Computed values

hafnium zirconate (Pmmn, orthorhombic) ((001)-plane biaxial strain: +1.6%) was studied in PBE, where its d_max from O to its first coordination shell equals 2.092 Å and its out-of-plane strain normal to (001) equals -0.597 %.
lithium indate (P4/mmm, tetragonal) was studied in rev-vdW-DF2 (remark: without LO-TO splitting), where its highest phonon wavenumber at q = 0 (without LO–TO splitting) equals 654 cm^-1.
PbFCl-type lanthanum oxide chloride ((001) in-plane biaxial strain of +3%, no out-of-plane cell relaxation) was studied in PBEsol, where its total energy per atom referenced to zero strain equals 18.88 meV atom⁻¹ and its mean in-plane stress σ_∥ (positive = tensile) equals 5.051 GPa.
Li6CdZn (R-3m, rhombohedral) ((0001) in-plane biaxial strain of -3.6%, no out-of-plane cell relaxation) was studied in TPSS, where its near-Fermi-level density of states (DOS, window half-width ≈ 0.2 eV) equals 0.423 states/eV per atom, its total energy per atom referenced to zero strain equals 11.03 meV atom⁻¹ and its mean in-plane stress σ_∥ (positive = tensile) equals -2.457 GPa.
Within r2SCAN, Al2PAs (Pmn2_1, orthorhombic) is found to have a longitudinal wave speed c_L in a polycrystal of 6.938 km/s, a polycrystalline shear wave velocity of 3.971 km/s and a θ_D from elastic constants of 471.1 K.
Within PBEsol, TaGe (F-43m) is found to have a volume of 24.1 Å³/atom.
yttrium orthoscandate (R3c, rhombohedral) was studied in HSE06, where its calculated lowest direct bandgap equals 6.316 eV.
TaSn2S3Se3 (P3m1, trigonal) was studied in optB88-vdW, where its volume equals 24.0 Å³/atom.